Task: estimate the r²SCAN result for MgBeTe2 (I-42d, tetragonal).
Answer: r2SCAN-calculated ε_inf 5.94

Q: What does r2SCAN+rVV10 give for the (0001) surface of BaTl2 (P63/mmc)?
A: The E_surf is 0.71 J/m2.